Simulation summary

* TaNbAl2 in P4/mmm: r2SCAN Nb quadrupolar coupling constant C$_{Q}$ (absolute value) 45.4 MHz, highest zero-field quadrupole resonance frequency of the Nb nuclei 7.56 MHz, electric field gradient V$_{zz}$ at Al -2.56 ×10²¹ V/m², η$_{Q}$(Al) 0.04, Al quadrupolar coupling constant C$_{Q}$ (absolute value) 9.08 MHz, highest zero-field quadrupole resonance frequency of the Al nuclei 2.72 MHz
* orthorhombic Sr$_{2}$AuIn$_{3}$ in Fmmm, no. 69: r2SCAN ħω_p (intraband, unscreened) 4.31 eV, lowest bare plasma energy over all polarisations 3.42 eV, lowest plasmon energy 10.82 eV, localised surface plasmon Q factor (−ε$_{1}$/ε$_{2}$) for 633 nm light 0.53, total solar absorptance of an opaque surface 38 %, T$_{lum}$ (film thickness 10 nm) 36 %